reaction Rh(EtCp)* + O* → Rh* + cyclo[C(CH2CH3)(O)CHCHCHCH]* on Rh(111) by harmonic transition-state theory on RPBE//rev-vdW-DF2 (remark: the saddle is only one stage's, and another may be higher; a much lower path may exist; DFT didn't follow the whole path) -> log10 of the forward rate constant in s⁻¹ (200 °C, per site at unit coverages) -12.4, log10 of the forward rate constant in s⁻¹ (300 °C, per site at unit coverages) -8.1, log10 of the forward rate constant in s⁻¹ (400 °C, per site at unit coverages) -5.2, log10 of the backward rate constant in s⁻¹ (300 °C, per site at unit coverages) 7.2
reaction Ru(PhEt)(chd)* → Ru(cyclo[C(CHCH3)CHCHCHCHCH])(chd)* + H* on Ru(0001) precovered with 10.1 H per nm², 1.59 nm² cell, PhEt: ethylbenzene, chd: 1,3-cyclohexadiene by harmonic transition-state theory on rev-vdW-DF2 (remark: this method missed its lab check on clean surfaces' barriers; the search may have missed a lower arrangement of the layer; may be too fast, as any rise to the separated fragments isn't counted) -> log10 of the forward rate constant in s⁻¹ (200 °C) 10.7, log10 of the forward rate constant in s⁻¹ (300 °C) 11.1, log10 of the forward rate constant in s⁻¹ (400 °C) 11.4
reaction MoO2(acac)2* + O* → MoO2(acac)* + CH3C(O)2CHC(CH3)O* on Mo(110), acac: acetylacetonate by harmonic transition-state theory on rev-vdW-DF2 (remark: this method missed its lab check on barriers; the saddle has no imaginary mode on a rigid slab) -> log10 of the forward rate constant in s⁻¹ (200 °C, per site at unit coverages) -4.7, log10 of the forward rate constant in s⁻¹ (300 °C, per site at unit coverages) -1.8, log10 of the forward rate constant in s⁻¹ (400 °C, per site at unit coverages) 0.3, log10 of the backward rate constant in s⁻¹ (300 °C, per site at unit coverages) -1.9
decomposition step of surface-bound cyclic C(CH$_2$CH$_3$)CH$_2$CH$_2$CH$_2$CH to cyclic C(CH$_2$CH$_3$)CH$_2$CH$_2$CHCH plus adsorbed H on Ir(211) by harmonic transition-state theory on rev-vdW-DF2 (remark: this method missed its lab check on barriers) -> log10 of the forward rate constant in s⁻¹ (200 °C) 11.2, log10 of the forward rate constant in s⁻¹ (300 °C) 11.5, log10 of the forward rate constant in s⁻¹ (400 °C) 11.8, log10 of the backward rate constant in s⁻¹ (300 °C, per site at unit coverages) 4.8, log10 of the reaction probability per collision from the gas (300 °C) 0.0